Computed values

crystal	case	functional	remark	ground-state QTAIM charge of Si [e]	atoms-in-molecules (AIM) charge on Si with the core vacancy present and its charge counted [e]	Bader electrons gained by the adsorbate upon core-hole creation (overestimates the charge transfer)
non-crystalline HfO₂ carrying 6.7 fluorine atoms per nm² of surface	Si atom (bonded to 4 F, and to O of the surface) of intact adsorbed SiF4, adsorbed at an areal density of 0.84/nm²	r²SCAN on r²SCAN+rVV10 geometries	one small patch, and a learned potential made the glass; the surface is metastable, as it has a lower form; a bond of the surface opens	3.26	3.52	0.34